Computed values

- (100) Ba3AuO4 surface (No. 139): r²SCAN+rVV10 surface energy γ 0.85 J m-2
- (102) MgZnTe2 surface (No. 122): r²SCAN surface energy γ 0.34 J m-2
- (110) GaAl3SbAs3 surface (No. 25): r²SCAN surface energy γ 0.95 J m-2
- (101) Ga2AlN3 surface (No. 119): r²SCAN (remark: may be polar) surface energy γ 2.83 J m-2
- monoclinic NbO(PO4), (30-2) face: r²SCAN surface energy γ 1.12 J m-2
- (100) Zn2Br2ClF surface (No. 36): r²SCAN (remark: perhaps lowered by a distortion) surface energy γ 0.08 J m-2
- (010) OsGaAl surface (No. 43): r²SCAN surface energy γ 2.07 J m-2
- (-111) HgIn6Te4 surface (No. 2): r²SCAN+rVV10 surface energy γ 0.36 J m-2